In experiments on Zn0.8Mn0.2Se (alloy, wurtzite, P63mc), the density is 5.0685 g/cm³ (X-ray density, X-ray diffraction). According to r2SCAN, Zn4MnSe5 [R3m] has a shear modulus of elasticity of 25.9 GPa, a tensile modulus of 68.3 GPa, a Poisson's ratio σ of 0.32, a theoretical density of 5.10 g/cc, a bulk modulus under hydrostatic loading of 62.2 GPa and an elastic anisotropy index Aᵁ of 0.80. According to r2SCAN, Ni5AlAs [P4/mmm] has a shear modulus of elasticity of 88.9 GPa, a tensile modulus of 231 GPa, a Poisson's ratio σ of 0.30, a theoretical density of 7.92 g/cc, a bulk modulus under hydrostatic loading of 189 GPa and an elastic anisotropy index Aᵁ of 0.42. At the r2SCAN level, Y5Zr4Co4 [I4/m] shows a shear modulus of elasticity of 36.4 GPa, a tensile modulus of 93.3 GPa, a Poisson's ratio σ of 0.28, a theoretical density of 5.96 g/cc, a bulk modulus under hydrostatic loading of 71.5 GPa and an elastic anisotropy index Aᵁ of 0.15. According to r2SCAN, ZrCuSn2 [P4/nmm] has a shear modulus of elasticity of 46.8 GPa, a tensile modulus of 122 GPa, a Poisson's ratio σ of 0.30, a theoretical density of 8.11 g/cc, a bulk modulus under hydrostatic loading of 101 GPa and an elastic anisotropy index Aᵁ of 0.23.